compound	symmetry	case	theory	lattice thermal conductivity within one 100 nm grain (a) [W/(m K)]	lattice thermal conductivity within one 100 nm grain (b) [W/(m K)]	lattice thermal conductivity within one 100 nm grain (c) [W/(m K)]
CaYAsSe	#160	calculated at 300 K	r2SCAN+rVV10	7.5	7.5	4.7